{"compound": "ClH2SiTl", "space_group": "No. 11", "method": "DD-RSH-CAM with spin-orbit coupling", "calculated DD-RSH-CAM direct–fundamental gap difference Eg,dir − Eg [eV]": 0.08}
{"compound": "CaPtH6", "space_group": "F-43m", "method": "DD-RSH-CAM with spin-orbit coupling", "calculated DD-RSH-CAM direct–fundamental gap difference Eg,dir − Eg [eV]": 0.69}
{"compound": "CsS2Sb", "space_group": "No. 15", "method": "DD-RSH-CAM with spin-orbit coupling", "calculated DD-RSH-CAM direct–fundamental gap difference Eg,dir − Eg [eV]": 0.00}
{"compound": "Cs2KBiCl6", "space_group": "Fm-3m", "method": "DD-RSH-CAM with spin-orbit coupling", "calculated DD-RSH-CAM direct–fundamental gap difference Eg,dir − Eg [eV]": 0.00}
{"compound": "rutile TiO2", "space_group": "P42/mnm", "method": "DD-RSH-CAM", "calculated DD-RSH-CAM direct–fundamental gap difference Eg,dir − Eg [eV]": 0.00}
{"compound": "HNaTe", "space_group": "No. 160", "method": "DD-RSH-CAM with spin-orbit coupling", "calculated DD-RSH-CAM direct–fundamental gap difference Eg,dir − Eg [eV]": 0.59}
{"compound": "rubidium hydrosulfide", "space_group": "No. 11", "method": "DD-RSH-CAM with spin-orbit coupling", "calculated DD-RSH-CAM direct–fundamental gap difference Eg,dir − Eg [eV]": 0.00}
{"compound": "hafnium oxysulfide", "space_group": "No. 198", "method": "DD-RSH-CAM with spin-orbit coupling", "calculated DD-RSH-CAM direct–fundamental gap difference Eg,dir − Eg [eV]": 0.81}
{"compound": "LiAl(TeO3)2", "space_group": "P3m1", "method": "DD-RSH-CAM with spin-orbit coupling", "calculated DD-RSH-CAM direct–fundamental gap difference Eg,dir − Eg [eV]": 0.10}
{"compound": "Br2Ca2S", "space_group": "No. 164", "method": "DD-RSH-CAM with spin-orbit coupling", "calculated DD-RSH-CAM direct–fundamental gap difference Eg,dir − Eg [eV]": 0.84}
{"compound": "LiZn3AsSe2", "space_group": "Imm2", "method": "DD-RSH-CAM with spin-orbit coupling", "calculated DD-RSH-CAM direct–fundamental gap difference Eg,dir − Eg [eV]": 0.00}
{"compound": "BK2LiP2", "space_group": "No. 71", "method": "DD-RSH-CAM", "calculated DD-RSH-CAM direct–fundamental gap difference Eg,dir − Eg [eV]": 0.17}